DFT results

Fe5V3 (#229) by r2SCAN => V magnetic moment -1.34 μB
SnInZnSe4 (#74), 119Sn Mössbauer effect by r²SCAN+rVV10 => Sn isomer shift relative to CaSnO3 or SnO2 2.71 mm/s, quadrupolar splitting for Sn -0.08 mm/s, EFG V_zz (Sn) 0.95 ×10²¹ V/m², (V_xx − V_yy)/V_zz at the Sn site 0.44
Sc4RhCu2Ag (R-3m) by r2SCAN => resistivity × MFP, worst axis 11.4 ×10⁻¹⁶ Ω m²
PtSc3C (#74) by r2SCAN => σ_abs/V for a small spherical nanoparticle in water at λ = 400–700 nm 15 μm²/μm³, σ_abs/V for a small spherical nanoparticle in water at λ = 700–1350 nm 8.9 μm²/μm³